Calculated properties

MgZnPbSnTe4 [P2/m]; HSE; calculated VBM–CBM gap: 0.00 eV
orthorhombic BeSiN₂ [Pna2₁], (010) plane strained biaxially by -1.5%, remaining dimensions unchanged; HSE; calculated VBM–CBM gap: 6.49 eV
NbSn₂S₃Se₃ [R3], pressure: 2 GPa; HSE; calculated VBM–CBM gap: 0.00 eV
Cs₂RbKCd₄Sb₄ [C2/m], pressure: 2 GPa; HSE; calculated VBM–CBM gap: 0.94 eV
Bi₂Si₃S₉ [P6₃/m]; rev-vdW-DF2; calculated VBM–CBM gap: 1.73 eV
Be₄MgTe₅ [I4̄m2]; HSE; calculated VBM–CBM gap: 2.72 eV
antifluorite Mg₂C, (001) plane strained biaxially by -2.25%, remaining dimensions unchanged; HSE; calculated VBM–CBM gap: 1.36 eV
TaRu₃O₈ [R3̄]; HSE; calculated VBM–CBM gap: 0.00 eV
Sr₃PSb [Pmmn]; HSE; calculated VBM–CBM gap: 1.39 eV
MoO₃ [Cmcm], (100) plane strained biaxially by +1.6%, remaining dimensions unchanged; WC; calculated VBM–CBM gap: 0.00 eV; vs experiment: unstrained MoO3 (α): band gap 3.0 eV (approximate, reported values vary from 2.7 to 3.2 eV)
Pt₂GaS₃ [Cm], constrained to the Ni₂GaS₃ lattice; HSE; calculated VBM–CBM gap: 0.00 eV
C₆H₁₄F₂N₂O₁₀Sn₂ [P1̄], pressure: 1 GPa; HSE; calculated VBM–CBM gap: 3.89 eV
C₇H₃F₂P [P2₁/m]; PBEsol+D3; calculated VBM–CBM gap: 2.54 eV
CsCl-type FeSi; r²SCAN; calculated VBM–CBM gap: 0.00 eV; vs experiment: FeSi (cubic, P213): band gap 0.06 eV (approximate, below 100 K; gap closes at higher temperature)
C₄H₈N₂O₂Se [P1̄]; r²SCAN+D3(BJ); calculated VBM–CBM gap: 2.59 eV
SrCrF₄ [I4/mcm], spin-restricted; LDA+U; calculated VBM–CBM gap: 1.97 eV
SbAs3Te6 [P21/m]; r²SCAN0; calculated VBM–CBM gap: 1.40 eV
CH4N2O [Pnma], at 2 GPa; rVV10 (remark: doubtful: two programs disagree under rVV10); calculated VBM–CBM gap: 4.87 eV
PbH₃F [Pnma]; HSE12s; calculated VBM–CBM gap: 5.70 eV
CaAuBi [P6₃mc]; LAK; calculated VBM–CBM gap: 0.00 eV
Ta₃Rh₃Cu₄ [P3m1]; GGA-PBEsol; calculated VBM–CBM gap: 0.00 eV
BaCr2O4 [Imma]; PBEsol+DMFT (remark: not the ground state); calculated VBM–CBM gap: 2.60 eV
CdF₂, 2D sheet; PBEsol+SOC; calculated VBM–CBM gap: 3.80 eV
InGaPAs [Pmn21]; HSE06@PBE; calculated VBM–CBM gap: 1.19 eV